DFT results

The ligand transfer F* + Si(CH3)3(NMe2) → NMe2* + SiF(CH3)3, which hands NMe2 to a top Si atom (originally bonded to 3 O and 1 F) on alpha-cristobalite SiO₂ (101) surface bearing 4.9 F per square nanometre (1.63 nm^2 surface supercell) was studied in r²SCAN+rVV10, where its N-Si distance of the newly formed bond in the product equals 1.68 Å.